DFT results

Task: estimate the r2SCAN result for Y12Hf15N28 (R3m).
Answer: volumetric mass density 9.68 g/cm³, formation energy ΔE_cp relative to the most competing phases 32 meV atom⁻¹, cohesive energy 7.02 eV/atom and DOS at the Fermi level 0.22 per eV per atom

Q: What does r2SCAN+rVV10 give for MgIn4ON4 (Pmc2_1)?
A: The volumetric mass density is 6.23 g/cm³, the formation energy ΔE_cp relative to the most competing phases is 67 meV atom⁻¹ and the cohesive energy is 4.10 eV/atom.

Task: estimate the r2SCANh result for Cu15AuB16S32 (P-4).
Answer: volumetric mass density 4.30 g/cm³

Task: estimate the r2SCAN+rVV10 result for Ba3NiAs2Cl4 (P2_1/m).
Answer: volumetric mass density 3.89 g/cm³, formation energy ΔE_cp relative to the most competing phases 169 meV atom⁻¹, cohesive energy 4.27 eV/atom and DOS at the Fermi level 0.24 per eV per atom

Q: What does r2SCAN give for Rb2MgZn2Si2H10 (C2/c)?
A: The volumetric mass density is 2.46 g/cm³, the formation energy ΔE_cp relative to the most competing phases is 21 meV atom⁻¹ and the cohesive energy is 2.45 eV/atom.

Task: estimate the r2SCAN+rVV10 result for LaCl2F (I4/m).
Answer: volumetric mass density 3.90 g/cm³ and cohesive energy 5.35 eV/atom

Q: What does r2SCAN give for NaReN2 (P6_3/mmc)?
A: The volumetric mass density is 9.45 g/cm³, the formation energy ΔE_cp relative to the most competing phases is -176 meV atom⁻¹ and the cohesive energy is 5.01 eV/atom.

Q: What does r2SCAN give for Ti6TaPd9 (P4mm)?
A: The volumetric mass density is 9.48 g/cm³, the formation energy ΔE_cp relative to the most competing phases is 18 meV atom⁻¹, the cohesive energy is 5.12 eV/atom and the DOS at the Fermi level is 0.74 per eV per atom.